Calculated properties

## Hf2GeO2 in P63/mmc
DFT-r2SCAN results
density: 10.53 g/cm³
energy above competing phases: 223 meV/atom
cohesive energy: 6.79 eV/atom
states at Fermi level: 0.19 per eV per atom

## LaNiSb2 in P4/nmm
r²SCAN+rVV10 results
density: 7.54 g/cm³
cohesive energy: 4.54 eV/atom
states at Fermi level: 0.649 per eV per atom

## CoNi2P in P-4, No. 81
r²SCAN+rVV10 results
formation energy: -0.4 eV/atom

## ClSV in I41md, No. 109
r²SCAN+rVV10 results
magnetic moment: 0.7 μB/atom

## VAsO4 in Pnma
a test of r²SCAN+U's magnetic order (no splitting calculated) results
mean altermagnetic splitting in HSE06: 0.000 eV

## Hf3Te5 in P-3
r²SCAN+rVV10 results
density: 8.45 g/cm³
energy above competing phases: 6 meV/atom
cohesive energy: 5.01 eV/atom
states at Fermi level: 0.32 per eV per atom

## GeSb2Se7 in P-1, No. 2
r²SCAN+rVV10 results
volume: 27 Å³/atom

## Na4CdOF4 in I4/mmm
DFT-HSE06 results
calculated band gap: 2.2 eV

## Sr6(O2)7 in P21/m
DFT-r2SCAN results
volume: 14 Å³/atom

## BIn9 in P-1, No. 2
DFT-r2SCAN results
volume: 25 Å³/atom

## C7Hf12N4 in P3m1, No. 156
DFT-r2SCAN results
formation energy: -1.4 eV/atom

## Bi3SbTe6 in C2/m, No. 12
HSE06+D3 results
calculated band gap: 0.5 eV